HCOOH(ad) → COOH(ad) + H(ad) on EtCp/Rh(111) (EtCp precoverage 1.9 × 10¹⁴ cm⁻²), 1.57 nm² surface supercell by optB88-vdW//rev-vdW-DF2 (remark: the same calculation in rev-vdW-DF2 missed its lab check on clean surfaces' barriers) → activation barrier from the adsorbed reactant 0.48 eV, reverse activation barrier from the separately adsorbed products 1.09 eV
bond cleavage in adsorbed C₂H₂ yielding CHC* + H* on the Mo/Si termination of tetragonal MoSi₂(110) by RPBE//rev-vdW-DF2 → activation barrier from the adsorbed reactant 1.96 eV, energy of the transition state relative to the gas-phase reactant -0.44 eV
CH₃NH* dissociation to CH₃N* + H* on the RuAl(110) surface exposing both Al and Ru by r2SCAN+rVV10//rev-vdW-DF2 (remark: the same calculation in rev-vdW-DF2 missed its lab check; the slab's lower magnetic state isn't used) → activation barrier from the adsorbed reactant 0.63 eV
step N₂O* → N₂* + O* on DMPD-precovered Ru(0001) (1.3 DMPD/nm²), 1.59 nm² cell, dmpd: 2,4-dimethylpentadienyl by RPBE//rev-vdW-DF2 → activation barrier from the adsorbed reactant 0.14 eV, reverse activation barrier from the separately adsorbed products 2.92 eV, energy of the transition state relative to the gas-phase reactant -0.27 eV
reaction Ir(MeCp)(chd)* → Ir(chd)* + (MeCp)* on Ir(111) precovered with 7.4 O per nm², 1.61 nm² cell, chd: 1,3-cyclohexadiene by optB88-vdW//rev-vdW-DF2 (remark: the same calculation in rev-vdW-DF2 missed its lab check on clean surfaces' barriers; an adsorbed state may be short-lived; the path may rise further; only an estimate, as no saddle converged) → activation barrier from the adsorbed reactant 0.84 eV
reaction Co(tmeda)* → Co* + tmeda* on Co/Si-terminated CoSi2(110), tmeda: tetramethylethylenediamine by RPBE//rev-vdW-DF2 (remark: the saddle is mainly another motion than the bond's breaking) → activation barrier from the adsorbed reactant 0.49 eV
reaction Al(CH3)2(Cp)* → Al(CH3)(Cp)* + CH3* on Al-terminated NiAl(100) by r2SCAN+rVV10//rev-vdW-DF2 (remark: the same calculation in rev-vdW-DF2 missed its lab check; an adsorbate's ring lies on the surface, and has nearly left its metal) → activation barrier from the adsorbed reactant 0.51 eV
reaction Mo(CH2CHCH2)Cp(CO)2* → Mo(CH2CHCH2)Cp(CO)* + CO* on Mo(321) precovered with 6.6 CO per nm², 1.67 nm² surface supercell by rev-vdW-DF2 (remark: this method missed its lab check on clean surfaces' barriers; an adsorbate's ring lies on the surface, and has nearly left its metal; the saddle has no imaginary mode on a rigid slab; the saddle is mainly another motion than the bond's breaking) → activation barrier from the adsorbed reactant 0.24 eV
the reaction CH3NH* → CH3N* + H* on Al/Cu-terminated θ-CuAl2(101) by RPBE//rev-vdW-DF2 → activation barrier from the adsorbed reactant 1.42 eV
elementary step [CH₃][N]1[Si]2[N]([CH₃])[C]12[CH₃]* → cyclo[C(CH₃)N(CH₃)SiN(CH₃)]* on the Ni(111) surface by r2SCAN+rVV10//rev-vdW-DF2 (remark: the same calculation in rev-vdW-DF2 missed its lab check; an earlier saddle may be higher; further bonds break past the saddle) → activation barrier from the adsorbed reactant 0.75 eV
SiHCl(ads) → SiH(ads) + Cl(ads) on NiSi(010) (Ni/Si termination, b < a < c) by optB88-vdW//rev-vdW-DF2 (remark: the same calculation in rev-vdW-DF2 missed its lab check; the saddle is mainly another motion than the bond's breaking) → activation barrier from the adsorbed reactant 0.40 eV
reaction (EtCp)* → cyclo[C(CHCH3)CHCHCHCH]* + H* on Al-terminated Ni2Al3(10-11) by r2SCAN+rVV10//rev-vdW-DF2 (remark: the same calculation in rev-vdW-DF2 missed its lab check) → activation barrier from the adsorbed reactant 1.11 eV